PaOsAl2 (space group P21/m) by DFT-r2SCAN => elastic shear modulus 60 GPa, Young's modulus E 158 GPa
Sr2P2S6 (space group P2_1/c, No. 14) by DFT-r2SCAN => elastic shear modulus 17 GPa, Young's modulus E 43 GPa
Ni5SiS2 (space group I4/mmm, No. 139) by DFT-r2SCAN => elastic shear modulus 37 GPa, Young's modulus E 88 GPa
Mn2Co (space group Imma, No. 74) by DFT-r2SCAN => elastic shear modulus 85 GPa, Young's modulus E 208 GPa
OsIn3 (space group P4_2/mnm, No. 136) by r2SCAN+rVV10 => elastic shear modulus 61 GPa, Young's modulus E 154 GPa
gray arsenic (space group R-3m, No. 166) by r2SCAN+D4 => elastic shear modulus 26 GPa, Young's modulus E 64 GPa; vs measured: Young's modulus 75.8 GPa
BaCdCl4 (space group P4/nbm, No. 125) by r2SCAN+rVV10 => elastic shear modulus 8 GPa, Young's modulus E 23 GPa
Co8Pd (space group I4/mmm, No. 139) by DFT-r2SCAN => elastic shear modulus 97 GPa, Young's modulus E 250 GPa
Mg18Zn8FeO27 (space group C2/m, No. 12) by DFT-r2SCAN => elastic shear modulus 103 GPa, Young's modulus E 258 GPa
CrTiO3(OH) (space group Pmc2_1, No. 26) by r2SCAN+U => elastic shear modulus 57 GPa, Young's modulus E 150 GPa
CsFe4As2 (space group R-3m) by DFT-r2SCAN => elastic shear modulus 33 GPa, Young's modulus E 83 GPa
Ba2BiInO6 (space group Fm-3m, No. 225) by DFT-r2SCAN => elastic shear modulus 80 GPa, Young's modulus E 200 GPa